{"compound": "diamond cubic Si", "space_group": "Fd-3m", "system": "N on Si's site next to a vacancy of Si, charge 0, spin 1/2, about Cs symmetry, nucleus: Si with 4 Si at 2.35 to 2.36 Å, 5.88 Å from the atom with the most spin", "method": "r2SCAN on HSE06 geometries", "spin density integrated over the atom's Voronoi cell [electrons]": 0.015}